Simulation summary

## rhombohedral CuNbN2 [R-3m]
r²SCAN results
remark: without LO-TO splitting
highest phonon wavenumber at q = 0 (without LO–TO splitting): 777 1/cm

## orthorhombic lead palladium oxide [Imma]
r²SCAN results
remark: without LO-TO splitting
highest phonon wavenumber at q = 0 (without LO–TO splitting): 553 1/cm